Calculated properties

Compound & Functional & Remark & Result \\
\hline
stepped Cu(100) surface with a single Co adatom at a close-packed step & transition-state theory on PBEsol with r2SCAN+rVV10's prefactor & the same calculation in r2SCAN+rVV10 missed its lab check on barriers; the prefactor is assumed, and may be tenfold off & step-edge exchange rate per path for adatom descent at 25 °C 13000 s⁻¹; step-edge exchange rate per path for adatom descent at 100 °C 660000 s⁻¹; step-edge exchange rate per path for adatom descent at 250 °C 5.7e+07 s⁻¹; step-edge exchange rate per path for adatom descent at 400 °C 6.7e+08 s⁻¹ \\
lone iridium adatom at an A step on Ir(111) whose edge has silver in every second site & transition-state theory on PBEsol with r2SCAN+rVV10's prefactor & the same calculation in r2SCAN+rVV10 missed its lab check on barriers; the adatom is metastable, as it's lower once it enters or rearranges the surface; the added element's arrangement is assumed; the prefactor is assumed, and may be tenfold off & step-edge exchange rate per path for adatom descent at 25 °C 1700 s⁻¹; step-edge exchange rate per path for adatom descent at 100 °C 130000 s⁻¹; step-edge exchange rate per path for adatom descent at 250 °C 1.7e+07 s⁻¹; step-edge exchange rate per path for adatom descent at 400 °C 2.5e+08 s⁻¹ \\
lone rhodium adatom at an A step on Rh(111) whose edge has indium in every second site & transition-state theory on r2SCAN+rVV10 with PBEsol's prefactor & this method missed its lab check on barriers; the program warned about an electronic state; the slab's magnetism may be an artefact; the added element's arrangement is assumed; the prefactor is assumed, and may be tenfold off & step-edge exchange rate per path for adatom descent at 25 °C 6.9e+09 s⁻¹; step-edge exchange rate per path for adatom descent at 100 °C 2.2e+10 s⁻¹; step-edge exchange rate per path for adatom descent at 250 °C 8.2e+10 s⁻¹ \\